When vanadium gallium fluoride (VGa2F4) (space group #139) is calculated with GGA-PBEsol (remark: doubtful), the average distance from the Ga site to its 9 nearest neighbors is 3.009 Å.